{"formula": "α-cristobalite SiO₂(101) surface with 4.9 single silanol groups per nm²", "case": "band of the C-C stretch of CH bonded to two C and Hf (the higher in wavenumber of 2 such; 2 modes per cell) at the reacting site after the step O-Hf(C5H5)(NMe2)(OH)* + H2O → O-Hf(C5H5)(OH)2* + HNMe2 (earlier: HfCp(NMe2)3 binds at O-H and loses NMe2 as HNMe2, then H2O replaces the grafted group's NMe2 with OH, releasing HNMe2), 1.6 nm² supercell", "xc": "rev-vdW-DF2", "remark": "the product may have lower forms", "bond length averaged over the stretching bonds [Å]": 1.422}
{"formula": "clean Ru(0001)", "case": "band of the symmetric Ru-O stretch of O bonded to C and three Ru (mixed with the motion of the slab's own bonds; skeletal bend at Ru bonded to O and 9 Ru; one mode per cell) at the reacting site before the step OMe* → O* + CH3* (earlier: OMe is adsorbed alone), 1.0 nm² supercell", "xc": "PBEsol", "bond length averaged over the stretching bonds [Å]": 2.136}
{"formula": "fluorinated wurtzite ZnO(10-10), with 11.9 F per nm²", "case": "band of the antisymmetric Zn-O stretch of O bonded to four Zn (8 modes per cell), 1.3 nm² supercell", "xc": "rev-vdW-DF2", "bond length averaged over the stretching bonds [Å]": 1.978}
{"formula": "clean Mo(110)", "case": "band of the C-H stretch of CH3 bonded to N (the higher in wavenumber of 2 such; 2 modes per cell) at the reacting site before the step NMe2* → NMe* + CH3* (earlier: NMe2 is adsorbed alone), 1.1 nm² supercell", "xc": "PBEsol", "bond length averaged over the stretching bonds [Å]": 1.110}
{"formula": "bare Co(0001)", "case": "band of the C-H stretch of CH bonded to two C (2 modes per cell) at the reacting site after the step aniline → NHPh* + H* (aniline dissociates at a bond to H), 0.8 nm² cell", "xc": "rev-vdW-DF2", "remark": "the product may have lower forms", "bond length averaged over the stretching bonds [Å]": 1.101}
{"formula": "β-Si₃N₄(10-10) with surface densities of 4.5 nm⁻² for NH₂ and 4.5 nm⁻² for NH", "case": "band of the antisymmetric N-H stretch of weakly hydrogen-bonded NH2 bonded to Si (one mode per cell) at the reacting site after the step N-H* + Hf(NMe2)4 → N-Hf(NMe2)3* + HNMe2, 1.3 nm² supercell", "xc": "PBEsol", "remark": "the product may have lower forms", "bond length averaged over the stretching bonds [Å]": 1.029}
{"formula": "hydroxylated α-Al2O3(0001), with 15.3 bridging OH per nm²", "case": "band of the antisymmetric C-H stretch of CH3 bonded to Si (4 modes per cell) at the reacting site before the step O-H* + O-SiMe2(NMe2)* → (O)2SiMe2* + HNMe2 (earlier: SiMe2(NMe2)2 binds at O-H and loses NMe2 as HNMe2), 1.4 nm² cell", "xc": "PBEsol", "bond length averaged over the stretching bonds [Å]": 1.104}
{"formula": "OH-covered monoclinic HfO₂(-111) (2.3 terminal OH nm⁻², 2.3 bridging OH nm⁻²)", "case": "band of the Hf-O stretch of O bonded to three Hf and Mo (mixed with the Hf-O stretch of O bonded to Hf and Mo; Mo-O stretch of O bonded to three Hf and Mo; one mode per cell) at the reacting site before the step O-H* + O-MoO2Cl* → (O)2MoO2* + HCl (earlier: MoO2Cl2 binds at O-H and loses Cl as HCl), 1.3 nm² supercell", "xc": "r2SCAN+rVV10", "remark": "other bonds also changed, which the equation doesn't show", "bond length averaged over the stretching bonds [Å]": 2.170, "Cartesian IFC between the bonded atoms in the bond direction [eV/Å²]": 3.7}
{"formula": "OH-terminated amorphous InGaZnO₄ (6.9 OH nm⁻²)", "case": "band of the Si-O stretch of O bonded to Ga and Si (mixed with the Ga-O stretch of O bonded to Ga and Si; one mode per cell) at the reacting site before the step O-H* + O-SiH2(NHtBu)* → (O)2SiH2* + tBuNH2 (earlier: SiH2(NHtBu)2 binds at O-H and loses NHtBu as tBuNH2), 1.2 nm² supercell", "xc": "rev-vdW-DF2", "remark": "one small patch, and a learned potential made the glass", "bond length averaged over the stretching bonds [Å]": 1.639}
{"formula": "(2×1) Si(001) with H termination everywhere else", "case": "band of the Si-Si stretch of SiH3 bonded to Si (mixed with the motion of the slab's own bonds; one mode per cell) at the reacting site after the step SiH3Cl(g) → SiH3* + Cl* (at the two atoms of one dimer (bare Si and bare Si)), 2.4 nm² supercell", "xc": "r2SCAN+rVV10", "remark": "the product may have lower forms", "bond length averaged over the stretching bonds [Å]": 2.335, "Cartesian IFC between the bonded atoms in the bond direction [eV/Å²]": 9.0, "weight of the assigned motion in the band [%]": 72}
{"formula": "H/Ge(100)-(2×1) at 1 ML coverage (one H on each dimerized Ge)", "case": "band of the N-C stretch of CH2 bonded to C and N (mixed with the N-C stretch of CH3 bonded to N; the lower in wavenumber of 2 such; one mode per cell) at the reacting site after the step Ge-H* + Hf(NEtMe)4 → Ge-Hf(NEtMe)3* + HNEtMe, 1.3 nm² supercell", "xc": "PBEsol", "remark": "the product may have lower forms", "bond length averaged over the stretching bonds [Å]": 1.450}
{"formula": "bare Ir(111)", "case": "band of the symmetric N-C stretch of CH3 bonded to N (4 modes per cell) at the reacting site after the step Ti(NMe2)4 → Ti(NMe2)3* + NMe2*, 1.0 nm² cell", "xc": "PBEsol", "remark": "the product may have lower forms", "bond length averaged over the stretching bonds [Å]": 1.457}
{"formula": "clean Al(111)", "case": "band of the Al-C stretch of CH3 bonded to Al (one mode per cell) at the reacting site after the step SiMe3* → SiMe2* + Me* (earlier: SiMe3(NMe2) dissociates at its bond to NMe2), 1.1 nm² supercell", "xc": "PBEsol", "remark": "the product may have lower forms", "bond length averaged over the stretching bonds [Å]": 1.987}
{"formula": "bare InP(110) surface", "case": "band of the symmetric Hf-Cl stretch of Cl bonded to Hf and In (mixed with the Hf-P stretch of P bonded to Hf and three In; one mode per cell) at the reacting site after the step HfCl4 → HfCl3* + Cl*, 1.5 nm² supercell", "xc": "rev-vdW-DF2", "remark": "the product may have lower forms", "bond length averaged over the stretching bonds [Å]": 2.343}
{"formula": "AlN(10-10), with one NH2 on each top Al and one H on each top N", "case": "band of the Al-N stretch of NH2 bonded to Al (mixed with the motion of the slab's own bonds; rock of NH2 bonded to Al; 4 modes per cell) at the reacting site before the step N-H* + Hf(NMe2)4 → N-Hf(NMe2)3* + HNMe2, 0.9 nm² cell", "xc": "rev-vdW-DF2", "bond length averaged over the stretching bonds [Å]": 1.844}
{"formula": "Si₀.₅Ge₀.₅(100) with OH bonded to each dimer's Si and H bonded to its Ge, alternating from side to side along the dimer row", "case": "band of the Si-O stretch of OH bonded to Si (mixed with the bend of OH bonded to Si; motion of the slab's own bonds; the higher in wavenumber of 2 such; 3 modes per cell) at the reacting site before the step O-H* + HfCl4 → O-HfCl3* + HCl, 1.2 nm² supercell", "xc": "rev-vdW-DF2", "remark": "one random arrangement of the alloy", "bond length averaged over the stretching bonds [Å]": 1.677}